{"compound": "NiSi2", "space_group": "Fm-3m, cubic", "method": "r²SCAN", "E_f [eV/atom]": -0.3, "expt.": "formation enthalpy = -0.299 eV/atom (CaF2 type)"}